Simulation summary

Formula, Symmetry, Case, Functional, Result
InZnGa6, P4/mmm, -, BLYP, DOS within ~0.2 eV of E_F 0.364 states/eV per atom
Cu3Ni, Pmm2, -, HSE06 hybrid DFT, DOS within ~0.2 eV of E_F 0.330 states/eV per atom; ⟨v_F⟩ 6.883 10⁵ m/s
TaTi2, Cmmm, -, r2SCAN meta-GGA, DOS within ~0.2 eV of E_F 1.975 states/eV per atom; unscreened plasma energy averaged over polarisation directions 5.423 eV; direction-averaged ρλ 5.539 10⁻¹⁶ Ω m²
ZrTe2 (zirconium ditelluride), "R-3m, no. 166", at 4.5 GPa, r2SCAN+D3(BJ), DOS within ~0.2 eV of E_F 0.268 states/eV per atom; ⟨v_F⟩ 5.850 10⁵ m/s